DFT results

| Formula | Symmetry | Theory | Lattice parameter along the a axis [Å] | b lattice parameter [Å] | c-axis length [Å] | Volumetric mass density [g/cm3] | Nearest-neighbor distance averaged over all atoms [Å] | Lattice parameter β (conventional cell) [deg] | lab value |
|---|---|---|---|---|---|---|---|---|---|
| HMnO2 | P2_1/c | LDA | 5.037 | 4.724 | 5.038 | 5.332 | 1.370 | 113.9 | HMnO2 (manganite, P21/c): density 4.33 g/cm³ (given as specific gravity) |